First-principles data

HISS predicts that an N vacancy with added H and F near the interface of Si3N4 on the polar faces of GaN (1.4 Å inside GaN from interface 1, Si3N4/GaN on the (0001) Ga face) (remark: one site in one model; not checked against measurements) has a passivation reaction energy (exothermic negative), exchanging atoms with H2 and F2 gas molecules, Fermi level at mid-gap of GaN of -4.55 eV and a passivation reaction energy (negative if exothermic) from HF (Fermi level at mid-gap of GaN) of -1.51 eV.
HSE06 predicts that V_O with H and F added, near the amorphous HfO2/amorphous SiO2 interface (1.2 Å into the a-HfO2 from interface 1) (remark: one site in one model; a nearby site is lower; a lower state of another sort isn't counted; a lower structure may be missing; not checked against measurements) has a ΔE_pass vs. gas-phase H2 and F2 molecules, negative if exothermic, EF at the mid-gap of a-HfO2 of -4.87 eV and a passivation reaction energy (negative if exothermic) from HF, Fermi level at mid-gap of amorphous HfO2 of -1.96 eV.